{"compound": "gas-phase dissociative electron attachment e⁻ + ZnMe(OtBu) → ZnMe⁻ + OtBu", "method": "B2GP-PLYP-D3(BJ)//ωB97X-D3(BJ)", "remark": "not checked against measurements", "0 K thermochemical threshold energy [eV]": 3.14}
{"compound": "the gas-phase dissociative ionization e⁻ + Si(NCO)2 → Si(NCO) + NCO⁺ + 2 e⁻", "method": "ωB97M-V//ωB97X-D3(BJ)", "remark": "not checked against measurements", "0 K thermochemical threshold energy [eV]": 16.45}
{"compound": "gas-phase ion-pair formation e⁻ + Mo(MeCp)(CO)2 → Mo(MeCp)(CO)⁻ + CO⁺ + e⁻", "method": "PBE0-D3(BJ)//ωB97X-D3(BJ)", "remark": "not checked against measurements; a ground state's spin is unsure", "0 K thermochemical threshold energy [eV]": 15.45}
{"compound": "gas-phase dissociative ionization e⁻ + Hdmamp → (CH3)2NCH2C(CH3)2⁺ (rearranged) + OH + 2 e⁻", "system": "parent molecule: 1-dimethylamino-2-methyl-2-propanol", "method": "ωB97M-V//ωB97X-D3(BJ)", "0 K thermochemical threshold energy [eV]": 9.45}
{"compound": "the gas-phase dissociative ionization e⁻ + SiOClBr → SiOBr + Cl⁺ + 2 e⁻", "method": "B2GP-PLYP-D3(BJ)//ωB97X-D3(BJ)", "remark": "not checked against measurements", "0 K thermochemical threshold energy [eV]": 17.07}
{"compound": "gas-phase DEA reaction P(O)H₂ + e⁻ → P(O)H⁻ + H", "method": "ωB97M-V//ωB97X-D3(BJ)", "remark": "not checked against measurements", "0 K thermochemical threshold energy [eV]": 0.99}
{"compound": "gas-phase dissociative ionization e⁻ + SnMe3(acac) → SnMe3 + acac⁺ (rearranged) + 2 e⁻", "system": "acac: acetylacetonato", "method": "PBE0-D3(BJ)//ωB97X-D3(BJ)", "remark": "not checked against measurements", "0 K thermochemical threshold energy [eV]": 11.51}
{"compound": "gas-phase electron-impact dissociative ionization e + Al₂Cl₆ → AlCl₃⁺ + AlCl₃ + 2e", "method": "r²SCAN-D4//ωB97X-D3(BJ)", "remark": "not checked against measurements", "0 K thermochemical threshold energy [eV]": 12.48}
{"compound": "Br⁻ + GeBr₃⁺ ion-pair channel of gas-phase GeBr₄ under electron impact", "method": "r²SCAN-D4//ωB97X-D3(BJ)", "remark": "not checked against measurements", "0 K thermochemical threshold energy [eV]": 7.86}
{"compound": "electron-attachment-induced dissociation of gaseous SnCl₄(py) into SnCl₃(py) and a free Cl⁻ ion", "system": "py: pyridine", "method": "ωB97M-V//ωB97X-D3(BJ)", "remark": "not checked against measurements", "0 K thermochemical threshold energy [eV]": -0.19}
{"compound": "gas-phase dissociative ionization e⁻ + pyrazole → C3H3N2⁺ (SMILES C1=C[N]N=C1) + H + 2 e⁻", "method": "r²SCAN-D4//ωB97X-D3(BJ)", "0 K thermochemical threshold energy [eV]": 13.86}
{"compound": "gas-phase ion-pair formation e⁻ + AgCl(PMe3) → Ag(PMe3)⁺ + Cl⁻ + e⁻", "method": "PBE0-D3(BJ)//ωB97X-D3(BJ)", "remark": "not checked against measurements", "0 K thermochemical threshold energy [eV]": 6.09}
{"compound": "LaCl₂(OH₂) + Cl⁺ + 2e⁻ channel in the electron ionization of gas-phase LaCl₃(OH₂)", "method": "B2GP-PLYP-D3(BJ)//ωB97X-D3(BJ)", "remark": "not checked against measurements", "0 K thermochemical threshold energy [eV]": 18.41}
{"compound": "gas-phase dissociative electron attachment e⁻ + Al(EtCp)Me2 → Al(EtCp)Me + CH3⁻", "method": "PBE0-D3(BJ)//ωB97X-D3(BJ)", "remark": "not checked against measurements", "0 K thermochemical threshold energy [eV]": 3.24}
{"compound": "gas-phase ion-pair formation e⁻ + AlH2(SiMe3) → AlH(SiMe3)⁺ + H⁻ + e⁻", "method": "B2GP-PLYP-D3(BJ)//ωB97X-D3(BJ)", "remark": "not checked against measurements", "0 K thermochemical threshold energy [eV]": 8.85}
{"compound": "gas-phase reaction e + Ni(PF₃) → PF₃⁺ + Ni + 2e", "method": "CCSD(T)//ωB97X-D3(BJ)", "remark": "not checked against measurements; some of this molecule's thresholds have a large triples correction", "0 K thermochemical threshold energy [eV]": 13.13}
{"compound": "gas-phase dissociative ionization e⁻ + HiPr-fmd → (CH3)2CHNHCHNC(CH3)2⁺ + H + 2 e⁻", "system": "parent molecule: N,N'-diisopropylformamidine", "method": "B2GP-PLYP-D3(BJ)//ωB97X-D3(BJ)", "remark": "this method's mean absolute error is over its lab check's limit", "0 K thermochemical threshold energy [eV]": 8.74}
{"compound": "the gas-phase dissociative electron attachment e⁻ + SeH(SMe) → Se(SMe)⁻ + H", "method": "r²SCAN-D4//ωB97X-D3(BJ)", "remark": "not checked against measurements", "0 K thermochemical threshold energy [eV]": 0.94}
{"compound": "fragmentation of gaseous TiF(NH₂) into TiF and NH₂⁻ upon electron capture", "method": "PBE0-D3(BJ)//ωB97X-D3(BJ)", "remark": "not checked against measurements", "0 K thermochemical threshold energy [eV]": 3.37}
{"compound": "formation of the Rh(PF₃)₂⁺/PF₃⁻ ion pair in electron collisions with free Rh(PF₃)₃ molecules", "method": "ωB97M-V//ωB97X-D3(BJ)", "remark": "not checked against measurements", "0 K thermochemical threshold energy [eV]": 9.14}
{"compound": "O⁻ + TiF⁺ ion-pair channel of gas-phase TiOF under electron impact", "method": "PBE0-D3(BJ)//ωB97X-D3(BJ)", "remark": "not checked against measurements", "0 K thermochemical threshold energy [eV]": 12.19}
{"compound": "the gas-phase dissociative electron attachment e⁻ + SiMe4 → SiMe3⁻ + CH3", "method": "B2GP-PLYP-D3(BJ)//ωB97X-D3(BJ)", "remark": "not checked against measurements", "0 K thermochemical threshold energy [eV]": 3.08}
{"compound": "dissociative electron capture by gaseous CH₂CN to give CHCN + H⁻", "system": "parent molecule: cyanomethyl radical", "method": "CCSD(T)//ωB97X-D3(BJ)", "remark": "not checked against measurements", "0 K thermochemical threshold energy [eV]": 3.72}
{"compound": "gas-phase dissociative electron attachment e⁻ + allyl → CH2CHCH + H⁻", "system": "parent molecule: allyl radical", "method": "CCSD(T)//ωB97X-D3(BJ)", "remark": "not checked against measurements", "0 K thermochemical threshold energy [eV]": 3.94}